compound  symmetry  method  result
BClN2Zn2  C2/c  r2SCAN meta-GGA  density 4.065 g/cc; average nearest-neighbor distance 1.727 Å; unit-cell parameter a 8.978 Å; cell parameter along the b axis 6.246 Å; unit cell dimension c 6.382 Å; angle between the a and c axes of the conventional cell 110.6 deg
Ba3Hf2S7SeSr  P1  r2SCAN meta-GGA  density 4.449 g/cc; average nearest-neighbor distance 2.596 Å; unit-cell parameter a 6.796 Å; cell parameter along the b axis 6.853 Å; unit cell dimension c 9.869 Å; average distance from S to the nearest atom 2.391 Å